First-principles data

At the r2SCAN+rVV10 level, a gain peak (mostly the O-H stretch of OH bonded to Hf and Si) in the infrared difference spectrum (after less before, reacting groups only, field normal to the surface, 20 cm-1 line width) of the step O-HfCl3* + H2O → O-HfCl2(OH)* + HCl (earlier: HfCl4 binds at O-H and loses Cl as HCl) on α-cristobalite SiO$_2$(101) surface with 4.9 single silanol groups per nm² (A$_{cell}$ = 1.6 nm²) (remark: not checked against measurements; the product may have lower forms) shows an integrated absorption intensity A gained per cell, as for one IR line of equal height of 6.1 km/mol.
According to HSE06 + one-dimensional multiphonon theory, substitutional S on the O site in bixbyite In$_2$O$_3$ (Ia$\bar{3}$) (total magnetic moment 0 μB for q = +2 and 1 μB for q = +1) (remark: one charge is never the lowest (negative U); the host also self-traps holes; the repulsion is overstated; such values missed their lab check badly, and real capture can be far faster) has a direct nonradiative multiphonon hole capture cross section at T = 300 K, initial charge state +1 of 7.4e-22 cm², a direct nonradiative multiphonon hole capture cross section at T = 150 K, initial charge state +1 of 1.2e-23 cm², a direct nonradiative multiphonon hole capture cross section at T = 450 K, initial charge state +1 of 4.9e-21 cm², a direct multiphonon rate coefficient for hole capture at T = 300 K into the defect with initial charge q = +1 of 3.9e-15 cm³/s and an apparent activation energy E$_σ$ for hole capture at charge +1, from the cross-section near 300 K of 0.13 eV.
According to rev-vdW-DF2//r2SCAN+rVV10, bis(cyclopentadienyl)dimethylhafnium adsorbed on bare TiN(100) surface (slab cell with a surface area of 1.16 nm²) (remark: not checked against measurements) has a molecular adsorption energy (negative if bound) of -0.80 eV.
According to HSE06, an added O atom (bonded to 1 H at 0.96 Å and 1 C at 1.40 Å with an angle of 110°; 0.5 Å into the amorphous SiO2 from the interface at the Si face (0001) of 4H-SiC) at a C dangling bond (backed by three C, a C on a Si site of the top layer) with added OH (charge 0; 0.2 Å into the amorphous SiO2 from the interface at the Si face (0001) of 4H-SiC) in a stack of model 4 of the polar SiO$_2$/4H-SiC interfaces (remark: one small model of the interface) has a ground-state intrinsic atomic orbital charge q$_{IAO}$ of O of -0.55 e.